YV3O6 (C2/m) | HSE06 | calculated least direct gap: 2.53 eV
Ag3TaSe4 (P-43m) | r²SCAN+rVV10 | bulk modulus: 24 GPa
AlTaO3 (Cm, monoclinic) | r²SCANh | calculated band gap: 2.54 eV
WO3 (Pmn21), (100) surface | learned potential, on a structure that it relaxed and DFT didn't | adsorption energy of H2O by a learned potential, on a structure that it relaxed and DFT didn't: -0.27 eV | adsorption energy of NH3 by a learned potential, on a structure that it relaxed and DFT didn't: -0.69 eV | adsorption energy of H2O less that of NH3 by a learned potential, on a structure that it relaxed and DFT didn't: 0.42 eV
MoHgB (001) surface (Imma, orthorhombic) | the study of adsorption in HSE06+D4 (starting from r²SCAN's structures) | adsorption energy of O by HSE06+D4: 1.72 eV
Ba3MgGe2O8 (P-3) | r2SCAN | density: 5.62 g/cm³ | cohesive energy: 5.42 eV/atom
ZrSnS3 (100) surface (Pnma, orthorhombic) | r²SCAN+rVV10 | surface energy: 0.33 J/m2
KSr2PCl2 (P63/mmc) | r2SCAN | net magnetic moment: 0.00 μB/atom
NbCoGe (F-43m) | PBEsol | formation energy: -0.58 eV/atom
HfZrRu4Si2 (P4/mmm), (112) surface | r2SCAN | surface energy: 2.32 J/m2
TlSbO3 (R-3, rhombohedral) | G0W0@r²SCAN | calculated band gap by G0W0: 4.05 eV
WSi2N4 (P63/mmc, hexagonal), C substituting for N (CN) | the study of a defect (r²SCAN+rVV10, against HSE06's band edges) | defect's formation energy in mid-gap, under the growth that favours it: 1.17 eV
BiSc(BO3)2 (R-3) | r2SCAN | density: 5.41 g/cm³ | energy above competing phases: -4 meV/atom | cohesive energy: 6.21 eV/atom
Be4CdPo4Te (I-4, tetragonal), interstitial H (H_i) | the study of a defect in HSE06 (with r²SCAN's lattice and size correction) | defect's donor level by HSE06, below the conduction-band bottom: 1.73 eV | defect's acceptor level by HSE06, above the valence-band top: 0.45 eV | defect's deepest level by HSE06, from the nearer band edge: 0.45 eV | formation energy of interstitial H⁺ at the valence-band top, from H2 gas, by HSE06: 1.45 eV
Zr2TiNi2 (Pnnm, orthorhombic) | r2SCAN | formation energy: -0.32 eV/atom
Nd3TaN4 (C2/c, monoclinic) | r2SCAN | density: 9.33 g/cm³ | states at Fermi level: 0.221 per eV per atom
Ti6RhGa (Pmna, orthorhombic) | r2SCAN | shear modulus: 52 GPa | Young's modulus: 139 GPa
Cu10Al10Te3S17 (Pm, monoclinic) | SCAN | formation energy: -0.84 eV/atom
HfZrCN (R3m, rhombohedral) | r2SCAN | volume: 12.3 Å³/atom
Al2GeO5 (C2/c) | r2SCAN | shear modulus: 138 GPa | Young's modulus: 347 GPa
CaV3O8 (10-1) surface (C2/m, monoclinic) | r2SCAN (remark: perhaps lowered by a distortion) | surface energy: 0.57 J/m2
ZnCo2N2 (10-13) surface (P-3m1, trigonal), no spin | r2SCAN (remark: perhaps lowered by a distortion) | surface energy: 0.91 J/m2
Mo6ZnP (Pm-3) | r2SCAN | bulk modulus: 253 GPa
SbAsTe3 (P31c, trigonal) | r²SCAN+rVV10 | formation energy: -0.04 eV/atom